Computed values

Formula & Space group & System & Theory & net Bader charge on W in the ground state [e] \\
\hline
ordered Hf0.5Zr0.5O2 & No. 7 & complex formed by W on the Hf site and Y on the Zr site (WHf–YZr), polar orthorhombic phase, Hf and Zr in alternate (001) planes, charge +1, atom: W with 7 O at 1.84 to 2.24 Å, part of the defect & r²SCAN & 3.05 \\